Calculated properties

1. hexagonal LiPtPb [P63/mmc, #194]: r2SCAN density 11.98 g/cm^3, E_hull (compound itself excluded from the hull) 1 meV per atom, cohesive energy of the solid 3.81 eV/atom, density of states at the Fermi level 0.33 per eV per atom
2. orthorhombic Cs2MgI4 [Ama2, #40]: r2SCAN+rVV10 density 3.89 g/cm^3, E_hull (compound itself excluded from the hull) 33 meV per atom, cohesive energy of the solid 2.85 eV/atom
3. hexagonal V4ReGaC4 [P-6m2, #187]: r2SCAN density 8.18 g/cm^3, E_hull (compound itself excluded from the hull) 32 meV per atom, cohesive energy of the solid 6.43 eV/atom, density of states at the Fermi level 0.46 per eV per atom
4. C15b AuBe5: r2SCAN density 7.09 g/cm^3, E_hull (compound itself excluded from the hull) -8 meV per atom, cohesive energy of the solid 3.83 eV/atom, density of states at the Fermi level 0.15 per eV per atom
5. monoclinic KMnCl2F2 [C2/m, #12]: r2SCAN density 2.72 g/cm^3, E_hull (compound itself excluded from the hull) 11 meV per atom, cohesive energy of the solid 3.74 eV/atom
6. orthorhombic Fe3O4 [Imma, #74]: r2SCAN+U density 5.07 g/cm^3, density of states at the Fermi level 0.152 per eV per atom; vs observed: Fe3O4 (Fd-3m): density = 5.18 g/cm³ (298 K)
7. Cs3TlPoS [Pmn21]: optB86b-vdW density 5.39 g/cm^3, E_hull (compound itself excluded from the hull) -4 meV per atom
8. monoclinic TaS4 [P2/m, #10]: r2SCAN+rVV10 density 4.60 g/cm^3, cohesive energy of the solid 4.80 eV/atom
9. monoclinic NaLuCl4 [P2/c, #13]: r2SCAN+rVV10 density 3.65 g/cm^3, E_hull (compound itself excluded from the hull) 0 meV per atom, cohesive energy of the solid 4.30 eV/atom
10. orthorhombic ScAl [Cmcm, #63]: r2SCAN density 2.97 g/cm^3, E_hull (compound itself excluded from the hull) 33 meV per atom, cohesive energy of the solid 4.25 eV/atom, density of states at the Fermi level 0.64 per eV per atom
11. tetragonal BaPtSbF [P4/nmm, #129]: r2SCAN density 8.35 g/cm^3, cohesive energy of the solid 4.85 eV/atom, density of states at the Fermi level 0.352 per eV per atom
12. triclinic K2FeBr4 [P-1, #2]: r2SCAN+U density 3.15 g/cm^3, E_hull (compound itself excluded from the hull) 10 meV per atom